Relaxed structures from a DFT study of a free-standing (001) film of 2 cation layers cut from polar orthorhombic (Pca21) HfO2; polar axis c, with 2 H2O taken up on each face and 1 × (H⁺ taken off on the positive face and H⁺ added on the negative face) per 26 Å² cell

They can include metastable forms, forms that only their symmetry keeps from distorting, and reference structures, such as a clean host or a free molecule. Many lattices were held, and may come from another functional. Learned potentials proposed many of the starting structures, and made any amorphous part.

A film (8 H, 4 Hf and 12 O atoms), relaxed in r2SCAN+rVV10:
24
Lattice="5.0147 0 0 0 5.2247 0 0 0 21.2" pbc="T T F"
H 2.431 1.24 7.014
O 2.172 1.432 7.92
O 2.873 4.028 7.961
H 3.598 4.698 7.97
H 1.039 2.591 8.105
O 0.443 3.25 8.548
O 4.638 0.686 8.683
Hf 3.672 2.393 9.186
Hf 1.346 5.039 9.177
O 2.269 1.267 10.409
O 2.731 3.855 10.477
O 0.36 4.507 11.014
O 4.624 1.946 11.097
Hf 3.68 0.194 11.688
Hf 1.375 2.787 11.69
O 2.607 4.05 12.93
O 2.392 1.442 12.993
H 1.66 0.921 13.38
H 4.294 2.78 13.402
O 4.894 0.312 13.466
O 0.188 3.082 13.569
H 0.076 4.112 13.669
H 2.448 4.121 13.872
H 4.441 0.759 14.186
